Within r²SCAN on PBEsol geometries, Sb randomly substituted for Mo in Mo [#229] (defect-to-lattice-site ratio 3.0:100) is found to have a density of states at the Fermi level of 0.52 states/(eV atom).
Within RPBE on rescaled r²SCAN geometries, an isolated 0.62 nm thick (110) slab of OsSi [#221] (number of atomic layers N = 3) is found to have a density of states at the Fermi level of 0.608 states/(eV atom).
Carbon atoms inserted at random interstitial positions in TiSi [#62] (defect-to-lattice-site ratio 6.2:100) was studied in r²SCAN on PBEsol geometries (remark: the interstitials may not be on their most stable site), where its density of states at the Fermi level equals 0.38 states/(eV atom).
An isolated 1.16 nm thick (101) slab of Al₃Hf [#139] (D0₂₂ structure, 13 atomic layers, Al-terminated on both faces with the cut 0.90 Å above the next Al layer) was studied in PBEsol + non-self-consistent spin-orbit coupling on rescaled r²SCAN geometries (remark: partly reconstructed from the ideal cut), where its density of states at the Fermi level equals 0.277 states/(eV atom).
Sn randomly substituted for Rh in Rh [#225] (defect-to-lattice-site ratio 2.9:100) was studied in LDA on PBEsol geometries, where its density of states at the Fermi level equals 1.2 states/(eV atom).
Within GGA-PBEsol, antisite disorder in RuAl [Pm-3m] (long-range order parameter 0.91, where 1 is ordered and 0 random, begun with parallel moments) is found to have a density of states at the Fermi level of 0.72 states/(eV atom) and a ΔE per atom with respect to the ideal crystal of 0.050 eV/atom.
Within LDA on PBEsol geometries, Ru randomly substituted for Ta in Ta [#229] (defect-to-lattice-site ratio 12.0:100) is found to have a density of states at the Fermi level of 0.94 states/(eV atom).
amorphous Mo₄₅N₃₀O₂₅ (a-Mo₄₅N₃₀O₂₅) (from a melt-quench simulation) was studied in GGA-PBEsol (remark: a learned potential made the glass), where its N(E_F) equals 0.42 states/(eV atom).
Mo randomly substituted for W in W [#229] (defect-to-lattice-site ratio 6.0:100) was studied in r²SCAN on PBEsol geometries, where its density of states at the Fermi level equals 0.40 states/(eV atom).
Within RPBE on rescaled r²SCAN geometries, an isolated 1.16 nm thick (110) slab of Al₂Sc [#227] (atomic layers: 9, termination: Al on both faces) is found to have a density of states at the Fermi level of 0.664 states/(eV atom).
Cl randomly substituted for Si in NiSi₂ [#225] (9% of Si sites, equivalent to 5.8 per 100 total lattice sites) was studied in r²SCAN on PBEsol geometries (remark: many defects may have changed form on relaxing), where its density of states at the Fermi level equals 0.26 states/(eV atom).
Zn randomly substituted for Al in NiAl [#221] (24% of Al sites, equivalent to 11.8 per 100 total lattice sites) was studied in GGA-PBEsol, where its density of states at the Fermi level equals 0.48 states/(eV atom).